| Formula | Symmetry | Method | Enthalpy of formation [eV atom⁻¹] | lab value |
|---|---|---|---|---|
| rock-salt magnesium selenide | Fm3̄m, No. 225 | PBE | -1.2 | formation enthalpy -272 kJ/mol (NaCl type (B1), 298 K) |